DFT results

According to r2SCAN+rVV10, an N atom (in a molecule with no bond to the surface; bonded to 2 H and C; accepting an H bond from O, donating an H bond to O) of intact adsorbed MeNH2 on α-cristobalite SiO2(101) surface with 4.9 single silanol groups per nm² (surface coverage 0.61 nm⁻²) has a shortest N–H bond length of 1.01 angstrom, a length of the longest nitrogen–hydrogen bond of 1.02 angstrom, a bond length d(N-C) of 1.47 angstrom, a H···A distance as acceptor A in O–H···A of 1.52 angstrom, a donated H-bond length (H···O) of 2.24 angstrom and a z − z(top heavy atom of the adsorbate-free surface) of 1.4 angstrom.